[a mean-field microkinetic model on rev-vdW-DF2 (worse than guessing on published processes)] thermal ALD of CoSi on Co/Si-terminated CoSi(100) from Co(CO)3(NO), then Si2Cl6, then H2, doses: 10 Pa for 2 s then 100 Pa for 10 s then 100 Pa for 10 s, with 5 s purges (remark: this model missed its lab check; growth from the precursor alone may be false; the model has no sink for the precursor's carbon, so any that stays limits growth; saturation is unsure, as dense layers rebuild the surface; self-limited growth, off the film's composition; the precursor alone deposits more if its residues can form a compound; may be a numerical spike): net growth per cycle (GPC) of Co at 200 °C = 20 atoms/nm², net growth per cycle (GPC) of Si at 200 °C = 1.0 atoms/nm²
[a mean-field microkinetic model on r²SCAN+rVV10//rev-vdW-DF2 (worse than guessing on published processes)] thermally activated atomic layer deposition of CoSi₂ on the Si termination of CoSi₂(111) by alternating exposure to Co[MeC(NiPr)2]2 and then SiH₃N(CH₃)₂, doses: 10 Pa for 2 s then 100 Pa for 10 s, with 5 s purges, iPr-amd: N,N'-diisopropylacetamidinate (remark: this model missed its lab check; growth from the precursor alone may be false; the precursor already loosens a ligand as it lands; the model has no sink for the precursor's carbon, so any that stays limits growth; the precursor may be bound too weakly, as this method favours another spin; saturation is unsure, as dense layers rebuild the surface; unlimited, CVD-like growth from an endless supply of gas, with solid C favoured): net growth per cycle (GPC) of Co at 400 °C = 0.68 atoms/nm², net growth per cycle (GPC) of Si at 400 °C = 1.4 atoms/nm²